First-principles data

* K2S (Fm-3m), (111) surface, 17.2 Å film: r2SCAN meta-GGA mean distance to the closest neighbouring atom 3.204 Å, film thickness t from the outermost nuclear positions 14.96 Å, shortest nearest-neighbor distance 3.199 Å
* C40 TaSi2 (P6222), (0001) surface, 6.6 Å film: DFT (PBE) mean distance to the closest neighbouring atom 2.609 Å, film thickness t from the outermost nuclear positions 4.555 Å, shortest nearest-neighbor distance 2.556 Å
* Ca3NAs (Pnma), (001) surface, 13.3 Å film: DFT (PBEsol) mean distance to the closest neighbouring atom 2.463 Å, film thickness t from the outermost nuclear positions 12.26 Å, shortest nearest-neighbor distance 2.208 Å
* aluminium arsenide, thin (110)-oriented layer, about 10 Å thick, with antimony in place of the outermost arsenic: DFT (PBE) mean distance to the closest neighbouring atom 2.489 Å, vertical height h between the lowest and highest atoms 9.121 Å, nearest-neighbor distance between a substituted site and the rest of the film 2.604 Å
* hexagonal close-packed zinc metal, (0001)-oriented surface, film thickness 21.6 Å: DFT (PBEsol) mean distance to the closest neighbouring atom 2.612 Å, film thickness t from the outermost nuclear positions 19.05 Å, shortest nearest-neighbor distance 2.612 Å
* Nb$_3$MoS$_8$ (R3m), two-dimensional crystal, 1 ML: PBE+D3(BJ) mean distance to the closest neighbouring atom 2.439 Å, vertical height h between the lowest and highest atoms 3.167 Å, lattice parameter a 6.558 Å
* millerite (nickel monosulfide) (R3m), (11$\bar{2}$0)-oriented surface, film thickness 4.7 Å: DFT (PBEsol) mean distance to the closest neighbouring atom 2.187 Å, film thickness t from the outermost nuclear positions 3.316 Å, shortest nearest-neighbor distance 2.184 Å
* ordered Si$_{0.5}$Ge$_{0.5}$O$_2$ (C222$_1$), (110)-oriented surface, film thickness 5.0 Å: DFT (PBEsol) mean distance to the closest neighbouring atom 1.672 Å, film thickness t from the outermost nuclear positions 2.375 Å, shortest nearest-neighbor distance 1.637 Å